| formula | symmetry | theory | mean interband ε2 from 800 to 2500 nm |
|---|---|---|---|
| Hf3N | #182 | r2SCAN meta-GGA | 37 |
| RhZn2 | #70 | r2SCAN meta-GGA | 23 |
| Ba4Ga5InSr | #187 | r2SCAN meta-GGA | 26 |
| Ca2Ir12Si7 | #174 | r2SCAN meta-GGA | 37 |
| IrRuZr6 | #139 | r2SCAN meta-GGA | 44 |
| AgAs4La2Pd3 | #115 | r2SCAN meta-GGA | 27 |
| AsLiRu | #129 | r2SCAN meta-GGA | 8.2 |
| tetragonal Mn2Sb | - | r2SCAN meta-GGA | 18 |